[RPBE-D3//r2SCAN+rVV10] SiCl4 adsorbed on an α-cristobalite SiO2(101) slab carrying 4.9 Cl per nm², undissociated, 0.61 molecules/nm² (remark: not checked against measurements): adsorption energy (negative if bound) = -0.27 eV